WC gives a (0001) film of Au8AgZn6 (about 11 Å thick (on the ordered crystal's own axes), with Pd for the outermost Au) (remark: doubtful) a density of states within about 0.2 eV of the Fermi level of 0.360 states/eV per atom. r2SCAN predicts that the Au2GeBi2 (001) surface (P-1) (9.0 Å thick layer) has a density of states within about 0.2 eV of the Fermi level of 0.431 states/eV per atom. PBEsol predicts that the (010) surface of Mg2LaPt (Cmcm) (15.5 Å film) has a density of states within about 0.2 eV of the Fermi level of 0.638 states/eV per atom. r2SCAN+rVV10 gives V3Co7 intermetallic (C2/m) a density of states within about 0.2 eV of the Fermi level of 0.840 states/eV per atom. WC predicts that L12 Ni3Ge has a density of states within about 0.2 eV of the Fermi level of 0.599 states/eV per atom and a mean Fermi velocity of 1.443 10⁵ m/s. r2SCAN predicts that a (101) slab of Pt5PdZn4 intermetallic (P4/mmm) (11.1 Å thick layer) has a density of states within about 0.2 eV of the Fermi level of 0.450 states/eV per atom. PBEsol gives a (10-10) slab of BaPd2Ga intermetallic (P63/mmc) (11.4 Å thick layer) a density of states within about 0.2 eV of the Fermi level of 0.665 states/eV per atom. SCAN+rVV10 gives HfZn8 (I4/mmm) a density of states within about 0.2 eV of the Fermi level of 0.310 states/eV per atom.